[r²SCAN] DyPtGe2 in Immm (remark: 4f moments left out): magnetization M = 0.0 μB per atom
[r²SCAN] RhBe2 in I4/mmm: magnetization M = 0.0 μB per atom